Simulation summary

* Hf₄Ta₂O₁₃ (C2, #5): DD-r2SCANH with spin-orbit coupling calculated band gap 5.4 eV
* Y₄Ge₂BrCl₃ (Pm, #6): HSE06 with spin-orbit coupling calculated band gap 0.4 eV
* AcGeN (C2/m, #12): r2SCAN+rVV10 calculated band gap 0.4 eV
* GdVB4 (P6/mmm): r2SCAN meta-GGA calculated band gap 0.0 eV
* HfCl2 (Pnma): r2SCAN+rVV10 calculated band gap 0.9 eV
* KNa₂AsS₄ (I-42m, #121): HSEsol calculated band gap 3.1 eV
* MnGeO₄ (Pmn2₁, #31): r2SCAN+U calculated band gap 1.5 eV
* KC2N3 (P-62m), no spin: r2SCAN meta-GGA calculated band gap 3.1 eV